Simulation summary

When gallium sulfide (GaS2) (space group #2) is calculated with r2SCAN+D3(BJ), the lattice constant a is 3.680 Å, the lattice constant b is 5.023 Å and the lattice constant c is 7.487 Å.
When ordered Hf0.5Ti1.5Cu (space group #99) is calculated with HSE06, the theoretical band gap is 0.00 eV.
When the (010) surface of IrIn (space group C2/m) (8.9 Å film) is calculated with PET-OMAD-S (machine-learned potential), the surface energy is 1.29 J/m2.
When Hf substituting for Zr in Y3Zr3TaN8 (space group R-3m) (1 in 12) is calculated with HSE06, the substitution energy is -0.03 eV.